Crystal, Symmetry, Case, Functional, Remark, Result
rutile MgF2, P42/mnm, interstitial C, r²SCAN with HSE06 band edges, a lower state may be missing; the host's gap may be too narrow, acceptor ionization energy (0/-) 7.09 eV; (0/-) acceptor level below the conduction band 2.38 eV
α-quartz SiO2, P3221, Pd_Si defect, G0W0 from r²SCAN + r²SCAN relaxation energies, less sure for a partly filled d or f shell; an unsure finite-size correction; the host's gap may be too narrow; not converged with the cell's size; not checked against measurements, (3-/4-) transition level above the valence band 8.80 eV
4H-SiC, -, "W_C defect, site 2b, first coordination shell 4 × Si, average site–Si distance 1.88 Å", DD-RSH-CAM, "spin-orbit coupling matters here, and is left out; less sure for a partly filled d or f shell", acceptor ionization energy (0/-) 3.09 eV; (0/-) acceptor level below the conduction band 0.25 eV
Si2ON2, Cmc21, interstitial Ru, G0W0 from r²SCAN + r²SCAN relaxation energies, a lower state may be missing; less sure for a partly filled d or f shell; the host's gap may be too narrow; not converged with the cell's size; not checked against measurements, (+/0) donor level above the valence band 4.02 eV; acceptor ionization energy (0/-) 4.53 eV; (-/2-) double acceptor level above the valence band 4.92 eV
interstitial O in amorphous In-Ga-Zn oxide (In:Ga:Zn = 1:4:1), -, "at a site where it rests at charge 0 as a peroxide ion, with O bonded to Ga at 1.84 Å, Zn at 2.04 Å, and O bonded to In at 2.22 Å, Ga at 2.28 Å", hybrid DFT (HSE06), "a learned potential made the glass; not checked against measurements, and a related check on crystals missed; one site in one model; includes a lasting rearrangement of the glass", (0/2-) transition level above the valence band 1.19 eV
Al7BN8, Cm, "As_i defect, alloy with an ordered atomic arrangement", hybrid DFT (HSE06), a lower state may be missing; the host's gap may be too narrow; this method missed its lab check, (3+/2+) triple donor level above the valence band 2.15 eV; (3+/2+) triple donor level below the conduction band 2.90 eV; (2+/+) double donor level above the valence band 2.42 eV; (2+/+) double donor level below the conduction band 2.64 eV; (-/2-) double acceptor level above the valence band 4.30 eV; (-/2-) double acceptor level below the conduction band 0.75 eV
Ta3N5, Cmcm, interstitial Mg, HSE06 + a hydrogenic model with r²SCAN's band mass, a lower state may be missing; this method missed its lab check, (2+/+) double donor level above the valence band 2.26 eV; (2+/+) double donor level below the conduction band 0.01 eV; (+/0) donor level above the valence band 2.27 eV; donor ionization energy (+/0) 0.00 eV
free-standing MoSi2N4 monolayer with In at the Si site, -, -, dielectric-dependent range-separated hybrid r²SCAN, a carrier spreads over the cell; such values missed their lab check, acceptor ionization energy (0/-) 0.79 eV; (0/-) acceptor level below the conduction band 2.06 eV; (0/-1) charge transition level relative to the vacuum level -5.24 eV
Os_W defect in a free-standing 2H-WS2 monolayer, -, -, rev-vdW-DF2, such values missed their lab check, acceptor ionization energy (0/-) 2.01 eV; (0/-) acceptor level below the conduction band -0.14 eV; (0/-1) charge transition level relative to the vacuum level -3.92 eV
sphalerite ZnTe, -, Ge_Zn defect, DD-RSH-CAM, "spin-orbit coupling matters here, and is left out", (2+/+) double donor level above the valence band 0.75 eV; (2+/+) double donor level below the conduction band 2.05 eV; (+/0) donor level above the valence band 1.08 eV; donor ionization energy (+/0) 1.73 eV
vacancy of S beside a vacancy of S in the same plane in free-standing monolayer MoSSe (Janus 2H), -, -, rev-vdW-DF2, such values missed their lab check, (-/2-) double acceptor level above the valence band 2.27 eV; (-/2-) double acceptor level below the conduction band -0.65 eV; (-1/-2) charge transition level relative to the vacuum level -3.60 eV
monoclinic HfO2, P21/c, "Br_O defect, O site with 3 Hf ligands, mean bond length 2.08 Å, net spin moment 1 μB when the charge is 0 and 0 μB when it is -1", DFT (r2SCAN), one charge would lose its carrier to a band; this method missed its lab check, acceptor ionization energy (0/-) 4.61 eV; (0/-) acceptor level below the conduction band -0.03 eV